Calculated properties

| Crystal | Space group | System | Functional | Average distance between Ag and its 6 nearest neighbours [Å] |
|---|---|---|---|---|
| AgNaCl2 | Pmmm, #47 | SL with (m, n) = (3, 3) | DFT-PBEsol | 2.737 |